DFT results

Crystal & Symmetry & System & Method & Remark & Bulk modulus K [GPa] & measured \\
\hline
Al$_{2}$PAs & R3m & - & DFT-PBEsol & doubtful: it relaxed to a cell whose proportions differ from the given one's by over 8% & 79 & - \\
Ti-Mo compound TiMo$_{5}$ & Cmmm & at the lattice parameters of HfMo$_{5}$ & DFT-PBEsol & - & 207 & - \\
antimony selenobromide & P6$_{3}$mc & at the lattice parameters of SbSeCl & HSE06+D3 & - & 29 & - \\
ZrTa3Si3Ge & Pm & - & PET-OMat-S (machine-learned potential) & - & 167 & - \\
SnS2 & Fd-3m & - & SevenNet-l3i5 (machine-learned potential) & - & 36 & SnS2 (P-3m1): bulk modulus 27.9 GPa \\
lutetium fluoride & P6$_{3}$/m & at the lattice parameters of NpF$_{3}$ & DFT (r2SCAN) & - & 29 & - \\
C$_{2}$H$_{8}$ClNOPb & P$\bar{1}$ & - & HSE06+D3(BJ) & - & 7 & - \\
calcium tin chloride (CaSnCl$_{6}$) & R$\bar{3}$ & at the lattice parameters of CaTiCl$_{6}$ & DFT (LDA) & - & 53 & - \\